Simulation summary

Calculations on rocksalt cadmium(II) selenide with GGA-PBEsol (remark: doubtful) yield a density of states within about 0.4 eV of the Fermi energy of 0.183 states/eV per atom.

With MACE-MPA-0 (machine-learned potential), we obtain for a neutral N vacancy (VN) (next to 1 In, 3 Sc and 2 Y) in YSc2InN4 [I-4m2, #119] (32-atom simulation cell, with respect to the elemental phases) a defect formation energy of 2.58 eV.

With SCAN, we obtain for an Au substitutional on Cu (AuCu) in NiAs-type SnCu (dopant: Au, 25%) a density of states within about 0.4 eV of the Fermi energy of 0.309 states/eV per atom.

Calculations on Nb3Cr3Ga2 [R32] with PET-OMat-S (machine-learned potential) yield a Hill-averaged shear modulus GH of 61.00 GPa, a VRH-averaged elastic modulus E of 162.7 GPa, a frequency of the highest optical mode at Γ in the computed cell of 242.5 1/cm and an enthalpy of mixing ΔH_mix from the Pm-3n end members Cr3Ga and Nb3Ga of 53.62 meV per atom.

When Al (Fm-3m) is measured, the mean surface energy is 1.14 J/m² (at 23-32% of melting temperature, possibly oxidized surface, void annealing). With EAM (force field), we obtain for a hexagonal close-packed aluminium(11-20) slab (5.7 Å thick film) a specific surface energy of 0.78 J m-2.

With GGA-PBE, we obtain for ordered Mg0.5Cd0.25Zn0.25O [R-3m, #166] (remark: doubtful: it includes the strain energy of another functional's geometry) an E_f of -1.90 eV atom⁻¹.

With LDA, we obtain for an Ag4WO4(001) slab [I4/mmm, #139] (9.7 Å thick film) an ionisation energy of 5.59 eV.

With GGA-PBEsol, we obtain for a Hf5Zr(11-20) slab [P-6m2, #187] (7.9 Å thick film) an avg. NN distance rNN of 2.985 Å, a z_max − z_min of the slab's atomic positions of 6.097 Å and a min. internuclear distance of 2.969 Å.

With GGA-PBEsol, we obtain for the (11-20) surface of HfWN2 [P-6m2] (4.4 Å film) (remark: doubtful: it includes the strain energy of another functional's geometry) a specific surface energy of 2.11 J m-2.

With MACE-MPA-0 (machine-learned potential), we obtain for a neutral O vacancy (site 2 of 3) in Ta2O5 [C2/m] (28-atom cell, O-rich) a defect formation energy of 5.82 eV.

With GGA-PBEsol, we obtain for zincblende zinc monoselenide [F-43m, #216] a frequency of the highest optical mode at Γ in the computed cell of 215.4 1/cm.

Calculations on ordered Na0.5Li0.5Cl [P4/mmm, #123] with GGA-PBE yield a density ρ of 2.041 g/cm^3, an avg. NN distance rNN of 2.736 Å, an average bond length from Na to its 6 closest atoms of 2.737 Å and an average bond length from Li to its 6 closest atoms of 2.737 Å.

Calculations on a Si3Ge2Sn(11-20) slab [P3m1, #156] (H-terminated 6.0 Å slab) with GGA-PBEsol yield an ionisation energy of 4.70 eV.

With MACE-MPA-0 (machine-learned potential), we obtain for ordered Al0.5Ga0.5P0.5As0.5 [Pmc21, #26] an enthalpy of mixing ΔH_mix from the Pmc21 end members Al2PAs and Ga2PAs of -2.183 meV per atom.

Calculations on Pb3Sn2GeP6 [P31m, #157] with r²SCAN (remark: doubtful: it includes the strain energy of another functional's geometry) yield an E_f of 0.04 eV atom⁻¹.

With HSEsol, we obtain for a SnPb2S3(001) slab [Immm, #71] (12.4 Å thick film) a calculated minimum vertical band gap of 1.086 eV.